First-principles data

crystal, symmetry, case, method, lowest optical phonon at the zone centre (negative if imaginary) [cm⁻¹]
zincblende InSb, F-43m, +2% uniaxial strain along [001], DFT-PBE, 162.1
Cd3Bi2S2Cl8, C2/m, -, DFT (LDA), 22.23
TiMoSi2, Pmm2, -, PET-OMat-S (machine-learned potential), 179.4
LiBiO3, R-3c, -, PBE+D3(BJ), -180.1